Simulation summary

Crystal; Theory; Remark; Result
Fm-3m GeTe(111) on P63/mmc InSe(0001); r2SCAN+rVV10; -; "work of separation W_sep 0.340 J/m^2; minimum atom–atom distance between film and substrate 3.32 angstrom; interface dipole barrier -0.0664 eV"
film of PbBrF(001) on GaAs(110); r2SCAN+rVV10; -; "work of separation W_sep 0.176 J/m^2; minimum atom–atom distance between film and substrate 3.58 angstrom; interface dipole barrier -0.0110 eV"
film of Na(110) on Ta4AlC3(0001); r2SCAN+rVV10; -; "work of separation W_sep 1.43 J/m^2; minimum atom–atom distance between film and substrate 3.11 angstrom; contact potential difference Φ(Na) − Φ(Ta4AlC3) -1.97 eV"
film of hexagonal CdS(11-20) on CsHgF3(110), fit 2; r2SCAN+rVV10; -; "work of separation W_sep 0.770 J/m^2; minimum atom–atom distance between film and substrate 2.15 angstrom; interface dipole barrier -0.113 eV"
film of hexagonal GaN(11-20) on ZnSnF6(01-12); r2SCAN+rVV10; -; "work of separation W_sep 1.60 J/m^2; minimum atom–atom distance between film and substrate 1.88 angstrom; interface dipole barrier -2.87 eV"
film of Nb(111) on Na2Se(111); r2SCAN+rVV10; this method failed a lab check: work of separation; work of separation W_sep 1.32 J/m^2
film of Nb3Te(100) on Sb2S3(100); r2SCAN+rVV10; this method failed a lab check: work of separation; work of separation W_sep 2.87 J/m^2
film of Ir(111) on V3Si(100), fit 3; r2SCAN+rVV10; -; "work of separation W_sep 5.89 J/m^2; minimum atom–atom distance between film and substrate 2.42 angstrom; contact potential difference Φ(Ir) − Φ(V3Si) 1.37 eV"
Pm-3m FeRh(110) on I4/mmm XeF2(101); r2SCAN+rVV10; this method failed a lab check: work of separation; work of separation W_sep 2.56 J/m^2
film of Ta3N5(001) on BaMoO4(101), fit 2; r2SCAN+rVV10; -; "work of separation W_sep 1.19 J/m^2; minimum atom–atom distance between film and substrate 2.03 angstrom; interface dipole barrier 1.56 eV"
film of NbGe2(10-11) on tetragonal ZrO2(001); r2SCAN+rVV10; this method failed a lab check: work of separation; work of separation W_sep 1.17 J/m^2
film of Al(100) on RbF(100); r2SCAN+rVV10; this method failed a lab check: work of separation; work of separation W_sep 0.210 J/m^2
film of Li2CeP2(0001) on GaAs(111)B; r2SCAN+rVV10; -; "work of separation W_sep 1.10 J/m^2; minimum atom–atom distance between film and substrate 2.45 angstrom; interface dipole barrier -2.27 eV"
I4/mmm Pt2Si(101) on R-3m PtTe(0001), fit 2; r2SCAN+rVV10; -; "work of separation W_sep 1.27 J/m^2; minimum atom–atom distance between film and substrate 2.56 angstrom; contact potential difference Φ(Pt2Si) − Φ(PtTe) 0.102 eV"
film of Bi(01-12) on RuSi(100); r2SCAN+rVV10; this method failed a lab check: work of separation; work of separation W_sep 1.84 J/m^2
I4/mcm Zr2Si(211) on I23 Bi12GeO20(110); r2SCAN+rVV10; this method failed a lab check: work of separation; work of separation W_sep 2.88 J/m^2